DFT results

Compound	Case	Method	Remark	Core-level Cu 2p3/2 binding energy (from the Fermi level, calibrated to one measured line) [eV]	Core-level Cu 2p3/2 binding-energy shift (relative to the substrate's own line) [eV]	Initial-state part of the Cu 2p3/2 shift (relative to the substrate's own line) [eV]	Final-state (screening) part of the Cu 2p3/2 shift (relative to the substrate's own line) [eV]
clean Cu(111)	surface Cu atom (bonded to 9 Cu, and to F of the adsorbate; 0.1 Å above the adsorbate-free surface's top heavy atom; one of 6 alike) beside intact adsorbed IF5, areal coverage of 1.14 per square nanometer	r2SCAN ΔSCF on r2SCAN+rVV10 geometries	its lab check passed, but had no case like this; partly dissociated, with a bond stretched by over 18%	932.40	-0.40	-0.49	0.09